Simulation summary

crystal  symmetry  functional  volume per atom [Å³ per atom]
AlScYN3  Imm2  PBE  11.8